formula  symmetry  case  functional  remark  result
Ti5NbN6  P-3m1  C substituting for N (site 2 of 3), 16.7% C  r2SCAN  -  density of states N(E) averaged over approximately E$_F$ ± 0.4 eV 0.383 states/eV per atom
Bi$_3$SbTe$_6$  Pm  two-dimensional structure, 1 monolayer  PET-MAD-S 1.6+D3(BJ) (machine-learned potential)  -  heat of formation -0.19 eV per atom
TaTe$_4$  P4/mcc  -  PBEsol  doubtful: the k-mesh, or the interpolation on it, may be too coarse  Γ-point frequency of the computational cell's topmost phonon branch 181.4 cm^-1
SrCuO2  Cmcm  neutral O vacancy (6-fold site), 32-atom cell  r2SCAN  -  density of states N(E) averaged over approximately E$_F$ ± 0.4 eV 0.212 states/eV per atom
ZrHf$_2$CN  R3m  -  SevenNet-0 (machine-learned potential)  -  heat of formation -1.14 eV per atom
(11$\bar{2}$0) KBrF$_6$ surface  R$\bar{3}$  film thickness 7.6 Å  LDA  -  IP 9.10 eV
ReW$_3$S$_6$Se$_2$  Cm  substitutional P on the Se site ($\mathrm{P_{Se}}$) (next to 2 Re and 1 W), 16.7% P doping  PBE+D3(BJ)  -  cell length a 12.37 Å; b 3.176 Å; cell parameter along the c axis 10.94 Å; avg. dopant–NN distance (3 neighbors) 2.424 Å; atomic volume change ΔΩ/Ω$_0$ -0.345 %
ordered Hf$_{0.5}$Ti$_{0.5}$MoS$_2$Te$_2$  P3m1  -  PBE+D3(BJ)  -  theoretical density 6.721 g cm⁻³; mean NN distance 2.553 Å; cell length a 3.424 Å; cell parameter along the c axis 25.73 Å; mean separation ⟨d⟩ between titanium and its 3 closest neighbors 2.382 Å; mean separation ⟨d⟩ between hafnium and its 3 closest neighbors 2.483 Å